{"compound": "C", "space_group": "Fd-3m", "system": "substitutional Au, net spin 2 μB at charge +1 and 3 μB at charge 0", "method": "HISS", "remark": "the spin is unsure", "mass-weighted lattice relaxation ΔQ between the +1 and 0 charge states [amu^½ Å]": 1.16, "largest atom displacement on changing charge state, +1/0 [Å]": 0.08}
{"compound": "beta-Si3N4", "space_group": "P6_3/m", "system": "vacancy–C defect pair (V_N–C_N), on the N site with 3 Si neighbours at a mean 1.74 Å and the N site with 3 Si neighbours at a mean 1.74 Å, net spin 0 μB at charge -2 and 1 μB at charge -3", "method": "DD-r²SCAN", "remark": "the pair isn't bound at some charges", "mass-weighted lattice relaxation ΔQ between the -2 and -3 charge states [amu^½ Å]": 1.47, "largest atom displacement on changing charge state, -2/-3 [Å]": 0.17}
{"compound": "interstitial oxygen close to the interface of m-HfO2(001) with amorphous SiO2", "system": "5.1 Å into the monoclinic HfO2 from interface 2, bonded to 3 Hf + 1 O at charge +2, bonded to 3 Hf at charge -2", "method": "hybrid DFT (HSE06)", "remark": "one site in one model; the defect moves or rebonds away from this site; this method missed its lab check; includes rebonding", "1D configuration coordinate offset ΔQ, charge states 0/-2 [amu^½ Å]": 9.5}
{"compound": "monoclinic ZrO2", "space_group": "P2_1/c", "system": "Be replacing Zr, net spin 0 μB at charge 0 and 1 μB at charge -1, in a metastable form at charge -1", "method": "hybrid DFT (HSE06)", "remark": "it has rearranged away from the named sites; the same atoms are lower as another defect; one charge is never the lowest (negative U)", "mass-weighted lattice relaxation ΔQ between the 0 and -1 charge states [amu^½ Å]": 6.39, "largest atom displacement on changing charge state, 0/-1 [Å]": 0.89}
{"compound": "ZB InP", "system": "Sb replacing In, net spin 1 μB at charge +1 and 0 μB at charge 0", "method": "hybrid DFT (HSE06)", "mass-weighted lattice relaxation ΔQ between the +1 and 0 charge states [amu^½ Å]": 1.83, "largest atom displacement on changing charge state, +1/0 [Å]": 0.10}
{"compound": "H at an interstitial site near the interface between the WSe2 monolayer and its amorphous HfO2 overlayer", "system": "0.4 Å into the monolayer WSe2 from interface 2, bonded to 1 O at charge +1, bonded to 1 Hf at charge -1", "method": "HSE06+D3(BJ)", "remark": "one site in one model; one charge is only metastable; its depth differs with its charge; this method missed its lab check; includes rebonding", "1D configuration coordinate offset ΔQ, charge states +1/-1 [amu^½ Å]": 7.4}
{"compound": "h-BN", "space_group": "P63/mmc", "system": "O on N's site, net spin 0 μB at charge +1 and 1 μB at charge 0", "method": "DFT (r2SCAN)", "mass-weighted lattice relaxation ΔQ between the +1 and 0 charge states [amu^½ Å]": 2.09, "largest atom displacement on changing charge state, +1/0 [Å]": 0.38}
{"compound": "wurtzite GaN", "space_group": "P6_3mc", "system": "vacancy–S defect pair (V_Ga–S_N), net spin 3 μB at charge +1 and 2 μB at charge 0, in a metastable form at charge 0", "method": "DD-r²SCAN", "remark": "the spin is unsure", "mass-weighted lattice relaxation ΔQ between the +1 and 0 charge states [amu^½ Å]": 1.75, "largest atom displacement on changing charge state, +1/0 [Å]": 0.11}
{"compound": "HfZrO4", "space_group": "Pc", "system": "interstitial N atom, net spin 1 μB at charge +4 and 0 μB at charge +3, in a metastable form at charge +4", "method": "DD-r²SCAN", "remark": "one charge is never the lowest (negative U)", "mass-weighted lattice relaxation ΔQ between the +4 and +3 charge states [amu^½ Å]": 3.34, "largest atom displacement on changing charge state, +4/+3 [Å]": 0.16}
{"compound": "H interstitial near the interfaces of Hf0.5Zr0.5O2 on SiO2 on Si(001)", "system": "0.6 Å into the amorphous SiO2 from interface 2, the first interface of SiO2 with Hf0.5Zr0.5O2, bonded to 1 O at charge +1, bonded to 1 Hf at charge -1", "method": "hybrid DFT (HSE06)", "remark": "one site in one model; one charge is only metastable; the H stays a proton, with its electrons on the stack's own atoms; its depth differs with its charge; this method missed its lab check; includes rebonding", "1D configuration coordinate offset ΔQ, charge states 0/-1 [amu^½ Å]": 13.1}
{"compound": "4H-SiC", "space_group": "P6_3mc", "system": "vacancy–C defect pair (V_Si–C_Si), on the hexagonal site of Si and the quasi-cubic site of Si, net spin 2 μB at charge 0 and 3 μB at charge -1, in a metastable form at charge 0", "method": "DD-r²SCAN", "remark": "may be a broken-symmetry spin state; the spin is unsure", "mass-weighted lattice relaxation ΔQ between the 0 and -1 charge states [amu^½ Å]": 0.64, "largest atom displacement on changing charge state, 0/-1 [Å]": 0.07}
{"compound": "low quartz (SiO2)", "system": "Ge–Al defect pair (Ge_Si–Al_Si), net spin 2 μB at charge +1 and 1 μB at charge 0, in a metastable form at charge +1", "method": "hybrid DFT (HSE06)", "remark": "the pair isn't bound at some charges", "mass-weighted lattice relaxation ΔQ between the +1 and 0 charge states [amu^½ Å]": 2.32, "largest atom displacement on changing charge state, +1/0 [Å]": 0.18}
{"compound": "an O vacancy near the interface of amorphous Al2O3 on monolayer MoS2", "system": "4.4 Å into the amorphous Al2O3 from interface 1, at a site bonded to 3 Al", "method": "HSE06+D3(BJ)", "remark": "one site in one model; one charge is only metastable; includes a wider rearrangement of the stack; not converged with the cell's size; a lower structure may be missing; this method missed its lab check; includes rebonding", "1D configuration coordinate offset ΔQ, charge states +2/0 [amu^½ Å]": 10.2}
{"compound": "wurtzite AlN", "system": "Y replacing Al, net spin 1 μB at charge +1 and 0 μB at charge 0", "method": "HISS", "mass-weighted lattice relaxation ΔQ between the +1 and 0 charge states [amu^½ Å]": 1.74, "largest atom displacement on changing charge state, +1/0 [Å]": 0.16}
{"compound": "beta-Ga2O3", "space_group": "C2/m", "system": "Fe on Ga's site next to interstitial H, on the Ga site with 6 O neighbours at a mean 2.00 Å, net spin 5 μB at charge +1 and 4 μB at charge 0, in a metastable form at charge +1", "method": "hybrid DFT (HSE06)", "mass-weighted lattice relaxation ΔQ between the +1 and 0 charge states [amu^½ Å]": 1.84, "largest atom displacement on changing charge state, +1/0 [Å]": 0.45}
{"compound": "monoclinic HfO2", "space_group": "P2_1/c", "system": "H–vacancy defect pair (H_i–V_Hf), net spin 0 μB at charge +1 and 1 μB at charge 0, in a metastable form at charge 0", "method": "DFT (r2SCAN)", "mass-weighted lattice relaxation ΔQ between the +1 and 0 charge states [amu^½ Å]": 5.16, "largest atom displacement on changing charge state, +1/0 [Å]": 0.68}
{"compound": "O vacancy near the interface in ZrO2/SiO2/Si(001)", "system": "2.7 Å into the amorphous SiO2 from interface 3, the second interface of SiO2 with ZrO2, at a site bonded to 1 Si + 1 Zr", "method": "hybrid DFT (HSE06)", "remark": "one site in one model; includes a wider rearrangement of the stack; this method missed its lab check; includes rebonding", "1D configuration coordinate offset ΔQ, charge states +2/+1 [amu^½ Å]": 14.7}
{"compound": "interstitial Cl near the interface of amorphous Al2O3 on amorphous InGaZnO4", "system": "0.9 Å into the amorphous InGaZnO4 from interface 1, bonded to 1 Ga + 1 Zn at charge +1, bonded to 1 Ga + 1 Zn at charge -1", "method": "hybrid DFT (HSE06)", "remark": "one site in one model; a metastable level; the glass itself may hold the carrier; includes a wider rearrangement of the stack; involves a charge at which the stack's own anions bond to each other; the defect moves or rebonds away from this site; this method missed its lab check; includes rebonding", "1D configuration coordinate offset ΔQ, charge states +1/0 [amu^½ Å]": 14.4}
{"compound": "InGaZnO4", "space_group": "P2/m", "system": "vacancy–Zn defect pair (V_Ga–Zn_Ga), with its cations ordered, net spin 2 μB at charge 0 and 1 μB at charge -1", "method": "HISS", "mass-weighted lattice relaxation ΔQ between the 0 and -1 charge states [amu^½ Å]": 5.43, "largest atom displacement on changing charge state, 0/-1 [Å]": 0.96}
{"compound": "c-Si", "system": "C–Te defect pair (C_i–Te_Si), net spin 0 μB at charge +2 and 1 μB at charge +1", "method": "DFT (r2SCAN)", "mass-weighted lattice relaxation ΔQ between the +2 and +1 charge states [amu^½ Å]": 6.02, "largest atom displacement on changing charge state, +2/+1 [Å]": 0.59}
{"compound": "O-vacancy defect near the interface of an amorphous Y2O3 film on amorphous SiO2", "system": "1.3 Å into the amorphous SiO2 from interface 1, at a site bonded to 2 Si + 1 Y", "method": "hybrid DFT (HSE06)", "remark": "one site in one model; includes a wider rearrangement of the stack; not converged with the cell's size; this method missed its lab check; includes rebonding", "1D configuration coordinate offset ΔQ, charge states +2/0 [amu^½ Å]": 20.0}
{"compound": "O interstitial near the amorphous Al2O3/amorphous InGa3Zn2O8 interface", "system": "6.9 Å into the amorphous InGa3Zn2O8 from interface 2, bonded to 2 O at charge +2, bonded to 1 Ga + 2 In at charge -2", "method": "hybrid DFT (HSE06)", "remark": "one site in one model; this method missed its lab check; includes rebonding", "1D configuration coordinate offset ΔQ, charge states +2/+1 [amu^½ Å]": 9.0}
{"compound": "oxygen interstitial near the interface between orthorhombic Hf0.5Zr0.5O2(100) and amorphous Al2O3", "system": "2.4 Å into the amorphous Al2O3 from interface 1, bonded to 4 Al at charge 0, bonded to 3 Al at charge -2", "method": "hybrid DFT (HSE06)", "remark": "one site in one model; not converged with the cell's size; this method missed its lab check; includes rebonding", "1D configuration coordinate offset ΔQ, charge states 0/-2 [amu^½ Å]": 9.0}
{"compound": "fluorite CaF2", "system": "O replacing F, net spin 1 μB at charge 0 and 0 μB at charge -1", "method": "DD-r²SCAN", "mass-weighted lattice relaxation ΔQ between the 0 and -1 charge states [amu^½ Å]": 3.01, "largest atom displacement on changing charge state, 0/-1 [Å]": 0.21}
{"compound": "wurtzite ZnO", "system": "H–In defect pair (H_i–In_Zn), net spin 1 μB at charge +1 and 0 μB at charge 0, in a metastable form at charge 0", "method": "HISS", "remark": "one charge is never the lowest (negative U); the pair isn't bound at some charges", "mass-weighted lattice relaxation ΔQ between the +1 and 0 charge states [amu^½ Å]": 2.54, "largest atom displacement on changing charge state, +1/0 [Å]": 0.29}
{"compound": "bixbyite In2O3", "space_group": "Ia-3", "system": "Co on In's site, on the In site with 6 O neighbours at a mean 2.18 Å, net spin 1 μB at charge +1 and 2 μB at charge 0, in a metastable form at charge 0", "method": "HISS", "remark": "a lower electronic state was found", "mass-weighted lattice relaxation ΔQ between the +1 and 0 charge states [amu^½ Å]": 2.43, "largest atom displacement on changing charge state, +1/0 [Å]": 0.28}
{"compound": "α-Al2O3", "space_group": "R-3c", "system": "vacancy–N defect pair (V_O–N_O), net spin 0 μB at charge +3 and 1 μB at charge +2, in a metastable form at charge +3", "method": "DD-r²SCAN", "mass-weighted lattice relaxation ΔQ between the +3 and +2 charge states [amu^½ Å]": 4.03, "largest atom displacement on changing charge state, +3/+2 [Å]": 0.65}
{"compound": "zinc blende ZnS", "system": "N replacing S, net spin 1 μB at charge +2 and 0 μB at charge +1", "method": "hybrid DFT (HSE06)", "remark": "it has rearranged away from the named sites", "mass-weighted lattice relaxation ΔQ between the +2 and +1 charge states [amu^½ Å]": 6.41, "largest atom displacement on changing charge state, +2/+1 [Å]": 0.59}
{"compound": "cassiterite (SnO2)", "system": "Sn vacancy, net spin 0 μB at charge 0 and 1 μB at charge -1, in a metastable form at charge 0", "method": "DFT (r2SCAN)", "remark": "the same atoms are lower as another defect", "mass-weighted lattice relaxation ΔQ between the 0 and -1 charge states [amu^½ Å]": 6.24, "largest atom displacement on changing charge state, 0/-1 [Å]": 0.99}
{"compound": "rock salt MgO", "system": "Au replacing Mg, net spin 0 μB at charge +3 and 1 μB at charge +2", "method": "DFT (r2SCAN)", "mass-weighted lattice relaxation ΔQ between the +3 and +2 charge states [amu^½ Å]": 1.46, "largest atom displacement on changing charge state, +3/+2 [Å]": 0.21}
{"compound": "rutile GeO2", "space_group": "P4_2/mnm", "system": "Rh replacing Ge, net spin 1 μB at charge 0 and 0 μB at charge -1", "method": "hybrid DFT (HSE06)", "mass-weighted lattice relaxation ΔQ between the 0 and -1 charge states [amu^½ Å]": 0.80, "largest atom displacement on changing charge state, 0/-1 [Å]": 0.06}
{"compound": "H interstitial adjacent to the Ga-terminated GaAs(001)/HfO2 interface", "system": "0.1 Å into the amorphous HfO2 from interface 2, the lower cation-terminated (001) face of GaAs against HfO2, bonded to 1 O at charge +1, bonded to 1 Ga + 1 Hf at charge -1", "method": "hybrid DFT (HSE06)", "remark": "one site in one model; this method missed its lab check; includes rebonding", "1D configuration coordinate offset ΔQ, charge states +1/-1 [amu^½ Å]": 13.9}